Compound	Symmetry	System	Method	Result	measured
C16 Zr2Ni	-	+2.25% uniaxial strain along [110]	r²SCAN	a-axis length 6.486 Å; c 5.229 Å; mass per unit volume 7.287 g/cm^3; avg. NN distance r_NN 2.708 Å; shortest bond length from Zr to its first coordination sphere 2.725 Å; maximum distance from Zr to its first-shell neighbors 3.492 Å	unstrained Zr2Ni (I4/mcm): density = 7.234 g/cm³ (single crystal, 293 K); unstrained Zr2Ni (CuAl2 type, I4/mcm): a = 6.47, c = 5.24 Å (X-ray diffraction)
rhombohedral CaIn2PbBr6	R3	-	r²SCAN	a-axis length 8.029 Å; c 19.85 Å; mass per unit volume 4.298 g/cm^3; avg. NN distance r_NN 2.988 Å; average distance d_avg from Br to the 4 nearest atoms 3.152 Å	-
monoclinic Cs2SrMg2S4	C2/m	-	r²SCAN	a-axis length 16.32 Å; unit-cell edge length b 4.252 Å; c 8.202 Å; mass per unit volume 3.275 g/cm^3; avg. NN distance r_NN 2.741 Å; β angle of the conventional unit cell 109.1 degrees	-
cubic Hg3Te2Cl2	I2_13	-	r²SCAN	a-axis length 9.458 Å; mass per unit volume 7.284 g/cm^3; avg. NN distance r_NN 2.788 Å	a = 9.326 Å (cubic), density = 7.12 g/cm³ (powder)